Calculated properties

| formula | symmetry | case | functional | remark | result |
|---|---|---|---|---|---|
| TiAl2 | I41/amd | - | LDA | - | DOS within ~0.4 eV of E_F 0.454 states/eV per atom |
| Ga3AsP2 | P4mm | - | PBE+D4 | - | DOS within ~0.4 eV of E_F 0.358 states/eV per atom |
| Cu2AgAl | P2/m, No. 10 | Au_Ag, doped with 25% gold | r²SCAN | - | DOS within ~0.4 eV of E_F 0.271 states/eV per atom |
| ZrHfN2 | P4/mmm, No. 123 | F_N (next to 2 Hf and 4 Zr), doped at 1 in 16, biaxially strained by +1% in the (001) plane | r²SCAN | - | DOS within ~0.4 eV of E_F 0.304 states/eV per atom |
| MoTaS2Te2 | P3m1, No. 156 | - | r²SCAN+rVV10 | doubtful | DOS within ~0.4 eV of E_F 0.422 states/eV per atom |
| Zr4Pd2O | Fd-3m | C substituting for O, 1 in 4 | RPBE | - | DOS within ~0.4 eV of E_F 0.929 states/eV per atom |
| Zr2AlC MAX phase | P63/mmc | - | LDA | - | DOS within ~0.4 eV of E_F 0.403 states/eV per atom |
| A15 trivanadium silicide | Pm-3n, No. 223 | Nb_V, 1 out of 24 | r²SCAN+rVV10 | - | DOS within ~0.4 eV of E_F 1.136 states/eV per atom |
| Ru3LaB2 | P6/mmm, No. 191 | - | PBE | - | DOS within ~0.4 eV of E_F 0.730 states/eV per atom |
| BaCuO2 (barium cuprate) | Cmcm, No. 63 | N_O (6-fold site), doped with 25% nitrogen | PBEsol | - | DOS within ~0.4 eV of E_F 0.456 states/eV per atom |
| delta-titanium hydride | - | Mn_Ti, 1 out of 8 | TPSS | - | DOS within ~0.4 eV of E_F 0.416 states/eV per atom; electron spin polarization in an energy window around E_F -15.05 %; net spin magnetisation per cell 3.298 μ_B; largest local magnetic moment (spin contribution) 3.304 μ_B |
| WNbS4 | P-6m2, No. 187 | Ta_W, 1 out of 4 | r²SCAN+rVV10 | doubtful | DOS within ~0.4 eV of E_F 0.449 states/eV per atom |
| MoB2 | P63/mmc | neutral Mo vacancy, 48-atom cell | PBEsol | - | DOS within ~0.4 eV of E_F 0.278 states/eV per atom |
| Ni7Hf4Ge6 | Im-3m, No. 229 | - | PBEsol | - | DOS within ~0.4 eV of E_F 0.744 states/eV per atom |
| Al4CuRu | P4/mmm, No. 123 | - | optB88-vdW | - | DOS within ~0.4 eV of E_F 0.381 states/eV per atom |
| TiHfSi4 | F222, No. 22 | C_i (q = 0), supercell of 36 atoms | PBE | - | DOS within ~0.4 eV of E_F 0.294 states/eV per atom |
| CrWVN3 | P3m1, No. 156 | C_N (next to 3 Cr and 3 W), doped with 16.7% carbon | r²SCAN+rVV10 | - | DOS within ~0.4 eV of E_F 0.508 states/eV per atom |
| W3Ge2Si4 | I4/mmm, No. 139 | Al_Ge, doped with 10% aluminum | PBE | - | DOS within ~0.4 eV of E_F 0.201 states/eV per atom |
| delta-Al3Pd2 | - | - | r²SCAN | - | DOS within ~0.4 eV of E_F 0.224 states/eV per atom |
| Li4Mg8Ga3Ag | Pm-3m | - | revTPSS | - | DOS within ~0.4 eV of E_F 0.224 states/eV per atom; excess enthalpy over a mechanical mixture of Fm-3m LiMg2Ag and Fm-3m LiMg2Ga -16.65 meV atom⁻¹ |
| WMoC | Pnc2 | F substituting for C (next to 4 Mo and 2 W), 25% F | r²SCAN | - | DOS within ~0.4 eV of E_F 0.574 states/eV per atom |
| Al4NiPt2Ir | Pmm2, No. 25 | Cd_Al (next to 6 Al, 2 Ir and 6 Pt), doped with 6.25% cadmium | WC | - | DOS within ~0.4 eV of E_F 0.358 states/eV per atom |
| beta-brass (CuZn) | Pm-3m | - | PBE | - | DOS within ~0.4 eV of E_F 0.250 states/eV per atom; intraband plasma frequency ω_p (isotropic average) 9.585 eV; bulk resistivity × MFP, directional mean 7.256 10⁻¹⁶ Ω m² |
| Mo2W2TaN5 | P3m1, No. 156 | V_Mo (q = 0) (site 2 of 2), supercell of 40 atoms | r²SCAN+SOC | - | DOS within ~0.4 eV of E_F 0.404 states/eV per atom |